Calculated properties

According to r2SCAN+rVV10, potassium magnesium chloride (Pnma, #62) has a calculated VBM–CBM gap of 5.90 eV.
At the r2SCAN+rVV10 level, LiSbBr4 (P2/m, #10) shows an elastic shear modulus of 9 GPa and a modulus of elasticity of 22 GPa.